formula, symmetry, system, functional, result
Mg3ZnSi2O8, Cm, "+3% uniaxial strain along [001], other dimensions held", r2SCAN meta-GGA, lowest zone-centre optic mode frequency (negative when imaginary) 81.02 cm⁻¹
CdO, "P63mc, #186", -, MACE-MPA-0 (machine-learned potential), lowest zone-centre optic mode frequency (negative when imaginary) 37.76 cm⁻¹
ScCuS2, "P3m1, #156", -, DFT (PBEsol), lowest zone-centre optic mode frequency (negative when imaginary) 107.4 cm⁻¹
Ca3AuN, "Pm-3m, #221", +1.2% uniaxial strain along [001], optB88-vdW, lowest zone-centre optic mode frequency (negative when imaginary) 67.65 cm⁻¹
Cs2Hg3Pb2S8, "P-1, #2", -, HSE06 hybrid DFT, lowest zone-centre optic mode frequency (negative when imaginary) 21.69 cm⁻¹
LiNbO3-type ZnSnO3, "R3c, #161", -, r2SCAN+D3(BJ)-ATM, lowest zone-centre optic mode frequency (negative when imaginary) 112.1 cm⁻¹; average electronic part of the relative permittivity 4.304; zero-frequency electronic refractive index (directional average) 2.075
ScTiAl4, "F-43m, #216", on the lattice of ScHfAl4, HSE06 hybrid DFT, lowest zone-centre optic mode frequency (negative when imaginary) 136.9 cm⁻¹
In2Ga3BAs6, "Pmm2, #25", -, r2SCAN meta-GGA, "lowest zone-centre optic mode frequency (negative when imaginary) 41.12 cm⁻¹; direction-averaged lattice contribution to the thermal conductivity at 300 K 10.31 W/m-K; mean phonon thermal conductivity κph at 300 K, excluding phonon-isotope scattering 10.40 W/m-K"
AgTi4, "I4/mmm, #139", -, r2SCAN meta-GGA, lowest zone-centre optic mode frequency (negative when imaginary) 99.67 cm⁻¹
NaZrAsO5, "C2/c, #15", -, SevenNet-0 (machine-learned potential), lowest zone-centre optic mode frequency (negative when imaginary) 47.59 cm⁻¹
chalcopyrite MgSiAs2, "I-42d, #122", "+3% biaxial strain in the (001) plane, other dimensions held", r2SCAN meta-GGA, lowest zone-centre optic mode frequency (negative when imaginary) 92.52 cm⁻¹
HfPt3Zr4N2, "Fmmm, #69", -, r2SCAN meta-GGA, lowest zone-centre optic mode frequency (negative when imaginary) -295.9 cm⁻¹